Simulation summary

PBEsol gives Sn3Pb3Si2 in Pmm2 (at 2 GPa) an average volume per atom of 31.4 Å³/atom.